First-principles data

* an O vacancy with added F near the interface of amorphous HfO2 on amorphous SiO2, 5.5 Å into the amorphous HfO2 from interface 1: DFT (r2SCAN) (remark: one site in one model; not checked against measurements) binding energy versus interstitial F 4.7 Å into amorphous HfO2, positive if bound, n-type limit with E_F at the a-HfO2 CBM -0.13 eV